Compound	System	Method	Remark	Supercell dipole moment change due to adsorption, positive when the positive end points to the vacuum [e Å]	Zero-point energy correction to the adsorption energy [eV]	ΔS_ads (harmonic, 250 °C, 1 bar) [J/(mol K)]
methylated amorphous SiO2 (a model of SiOCH), with 2.8 Si-CH3 and 1.4 OH per nm², carrying the product of O-H* + MoOCl4 → O-MoOCl3* + HCl	H2 adsorbed, 1.45 nm² cell	r²SCAN+rVV10	one patch of a glass that a learned potential made; the reference surface relaxed to a lower form; the slab may have a lower form	-0.01	0.04	-65